DFT results

vdW-DF-cx predicts that the (001) surface of MoSi2O6 (space group C2/c) (7.3 Å film) has a calculated lowest direct band-gap energy E$_{dir}$ of 0.369 eV.
HSE06 hybrid DFT predicts that neutral V$_{Ca}$ in Ni$_4$Ca$_3$Si$_4$ (space group I$\bar{4}$3m, #217) (33-atom cell, from the pure elements) (remark: doubtful: it includes the strain energy of another functional's geometry) has a formation energy E$_f$ of 2.28 eV.